Sc6Ni5Ga in Cmmm
functional: DFT (r2SCAN)
elastic stiffness C11: 170 GPa
elastic stiffness C12: 76.4 GPa
elastic stiffness C13: 87.5 GPa
elastic stiffness C22: 175 GPa
elastic stiffness C23: 83.5 GPa
elastic stiffness C33: 160 GPa

Bi3 Ca2 O2 Sc4 in I4/mmm
functional: DFT (r2SCAN)
EFG Vzz (Ca): -0.45 ×10²¹ V/m²
Ca quadrupolar asymmetry parameter ηQ: 0.00
absolute value of the nuclear quadrupole coupling constant of calcium: 0.446 MHz
highest ν_NQR(Ca): 0.096 MHz
EFG Vzz (Sc): -3.76 ×10²¹ V/m²
Sc quadrupolar asymmetry parameter ηQ: 0.99

Ni3B7O13I in F-43c
functional: r2SCAN+U
avg. Bader vol. (Ni): 10.3 Å^3
avg. Bader vol. (B): 1.1 Å^3
avg. Bader vol. (O): 11.2 Å^3
avg. Bader vol. (I): 34.3 Å^3

Ba1 F6 Hg2 in P-31m
functional: DFT (r2SCAN)
atomic volume: 19.2 A^3/atom

CsK2BSe3 in Pmmn
functional: r2SCAN+rVV10
distance between the nearest boron and selenium atoms: 1.95 Å
distance between the nearest potassium and selenium atoms: 3.17 Å
distance between the nearest cesium and selenium atoms: 3.74 Å

As1 Br3 Ca3 in Pm-3m
functional: r2SCAN+SOC
CB spin-splitting coefficient α: 0.00 eV Å

Cr1 Ga2 V5 in I4/mmm
functional: DFT (r2SCAN)
reflectance at 450 nm: 58 %
reflectance at 550 nm: 58 %
reflectance at 633 nm: 58 %
reflectance at 650 nm: 58 %

C18H36N8O8S2 in P-1
functional: r2SCAN+rVV10
elastic stiffness C45: 15.7 GPa
elastic stiffness C46: -15.7 GPa
elastic stiffness C56: -6.4 GPa